DFT results

KScZr2O6 (Amm2) by TPSS (remark: doubtful: it includes the strain energy of another functional's geometry) => ΔH_f -3.09 eV atom⁻¹
In3ScO6 (R32, no. 155), R32 ordered phase, 38% dissimilar pairs by DFT-PBE => ΔH_f -2.04 eV atom⁻¹
Bi3SbTe6, sheet by LAK (remark: doubtful: it includes the strain energy of another functional's geometry) => ΔH_f -0.07 eV atom⁻¹
ReSTe, atomically thin sheet by revPBE (remark: doubtful: it includes the strain energy of another functional's geometry) => ΔH_f 0.02 eV atom⁻¹